Simulation summary

Ta3Mo2 [R-3m], V substituting for Ta (next to 7 Mo and 7 Ta), 1 in 21; r2SCAN meta-GGA; lattice constant a 4.518 angstrom; c 14.26 angstrom; average nearest-neighbor distance at the 14-coordinate dopant site 2.963 angstrom; relative variation of the volume per atom -0.709 %
tetragonal Au2AgZn(110) [#123], 4.2 Å thick film; r2SCAN meta-GGA; γ_surf 0.9 J/m²
PbO [P63mc], sheet, 4 layers; HSE06 hybrid DFT; calculated band-gap energy 2.4 eV; vs observed: bulk PbO (phase not stated): band gap 2.8 eV
rhombohedral KRhTe2 [#166], lead-for-rhodium substitution (Pb_Rh), 1-in-7 replacement; r2SCAN meta-GGA; calculated largest spacing between adjacent energy levels near the Fermi level 0.490 eV; calculated E_gap (HOMO-LUMO) 0.000 eV
orthorhombic Au2SnBi(100) [#59], 4.4 Å thick film; DFT (PBEsol); mean density of states in a window of roughly ±0.2 eV centred on EF 0.466 states/eV per atom
TiHf2NbC4 [P2/m], neutral Nb vacancy, 32-atom cell, from the pure elements; MACE-MPA-0 (machine-learned potential); formation enthalpy 7.1 eV
tetragonal AgCu2MnSe4 [#121]; DFT (PBEsol); bulk elastic modulus 70 GPa
TaAsTe [Immm], (100) surface, 7.1 Å film; MGGAC; mean density of states in a window of roughly ±0.2 eV centred on EF 0.604 states/eV per atom
Cs2BiCl5 [I4mm], neutral Cs interstitial, 32-atom cell; PBEsol+D3; net spin magnetic moment per cell 1 μ_B; highest spin moment of any atom 0.258 μ_B
orthorhombic Au2Cu4MgZn [#21]; PET-MAD-S 1.6 (machine-learned potential); Hill shear modulus 40.70 GPa; Young's modulus (Voigt–Reuss–Hill average) 109.4 GPa; max. Γ phonon freq. (computed cell) 295.6 cm-1; excess enthalpy over a mechanical mixture of I-4m2 AuCu2Zn and I-4m2 AuCu2Mg 3.088 meV per atom; Poisson's ratio from the Hill-averaged bulk and shear moduli 0.344; polycrystalline longitudinal sound velocity 3.950 km/s
La3Pt4Zn4 [Immm]; BEEF-vdW; mean density of states in a window of roughly ±0.4 eV centred on EF 0.516 states/eV per atom
orthorhombic CsRbKCdF5 [#44]; DFT (PBEsol); transverse sound velocity vt of the polycrystalline aggregate 1.824 km/s; θD from the mean sound velocity 224.0 K
monoclinic Ag2SiS3 [#14], gold-for-silver substitution (Au_Ag) (3-fold site), 1-in-8 replacement; DD-PBE0; calculated largest spacing between adjacent energy levels near the Fermi level 2.783 eV; calculated E_gap (HOMO-LUMO) 2.783 eV
monoclinic Y5Ir3 [#9], calcium-for-yttrium substitution (Ca_Y) (5-fold site), 1-in-20 replacement; PET-OMAD-S (machine-learned potential); substitutional energy 0.5 eV
monoclinic Au3In2Bi2(001) [#12], 5.7 Å thick film; HSE12s; calculated band-gap energy 0.0 eV
zinc-blende GaSb [F-43m], Rh substituting for Ga, 1 in 16; r2SCAN meta-GGA; lattice constant a 6.120 angstrom; average nearest-neighbor distance at the 4-coordinate dopant site 2.563 angstrom; relative variation of the volume per atom -0.567 %
triclinic CuAgBiO4 [#2]; vdW-DF-cx (remark: doubtful: it includes the strain energy of another functional's geometry); formation energy per atom -0.8 eV/atom
Ti2Co3Al [Cmmm], (100) surface, 8.2 Å film; r2SCAN meta-GGA (remark: doubtful); average nearest-neighbor distance ⟨dNN⟩ 2.466 angstrom; film thickness measured between the outermost atomic centers 6.331 angstrom; minimum nearest-neighbour distance 2.422 angstrom
rhombohedral InGeTe [#166]; MACE-MPA-0+D3(BJ) (machine-learned potential); Hill shear modulus 13.76 GPa; Young's modulus (Voigt–Reuss–Hill average) 35.18 GPa; elastic stiffness c11 55.64 GPa; elastic stiffness c12 22.29 GPa; elastic stiffness c13 11.88 GPa; elastic stiffness c33 40.64 GPa
monoclinic Co2AgSb4 [#12]; HSE06 hybrid DFT; mean density of states in a window of roughly ±0.4 eV centred on EF 0.318 states/eV per atom
tetragonal Pb2Sn2S3Se(110) [#99], 14.7 Å thick film; HISS+SOC; ionization potential 4.4 eV
orthorhombic strontium trisulfide [#41], lutetium-for-strontium substitution (Lu_Sr), 25% Lu-doped; r2SCAN meta-GGA; net spin magnetic moment per cell 1 μ_B; highest spin moment of any atom 0.247 μ_B
ScAlO3 perovskite [Pnma], (100) surface, 5.2 Å film; DFT (PBEsol); conduction band minimum below the vacuum level 2.8 eV
CuHgF5 [C2/m]; r²SCAN+D3(BJ); highest spin moment of any atom 1.128 μ_B
D019 MoCo3, arsenic-for-molybdenum substitution (As_Mo), 1-in-6 replacement; r2SCAN meta-GGA; mean density of states in a window of roughly ±0.4 eV centred on EF 0.779 states/eV per atom; spin polarization ratio near the Fermi energy -15.31 %; net spin magnetic moment per cell 10.57 μ_B; highest spin moment of any atom 0.814 μ_B
monoclinic Pd3AgTe(010) [#11], 9.4 Å thick film; PET-OMat-S (machine-learned potential); γ_surf 0.6 J/m²
monoclinic In2PAs [#8], neutral vacancy on the arsenic sublattice (V_As) (site 3 of 4), pure-element reservoirs, 32-atom supercell; HSE06 hybrid DFT (remark: doubtful: it includes the strain energy of another functional's geometry); formation enthalpy 3.1 eV
orthorhombic BaSrMgAs2(010) [#36], 17.3 Å thick film; GW (G0W0 from r²SCAN); calculated lowest direct band-gap energy E_dir 1.791 eV
L12 NbRu3 [Pm-3m], Al substituting for Nb, 12.5% Al; r2SCAN meta-GGA; lattice constant a 3.863 angstrom; average nearest-neighbor distance at the 12-coordinate dopant site 2.693 angstrom; relative variation of the volume per atom -0.632 %
monoclinic ZnGe2O5 [#15]; rigid-ion Morse (force field); V/N 11 Å^3/atom
rhombohedral MgZn3SeTe3 [#160], neutral selenium-on-tellurium antisite (Se_Te) (site 3 of 3), pure-element reservoirs, 32-atom supercell; HSE06 hybrid DFT (remark: doubtful: it includes the strain energy of another functional's geometry); formation enthalpy -0.5 eV
rhombohedral SrPdNiZn [#160], neutral zinc-on-palladium antisite (Zn_Pd), supercell of 32 atoms; DFT (PBEsol); mean density of states in a window of roughly ±0.4 eV centred on EF 0.513 states/eV per atom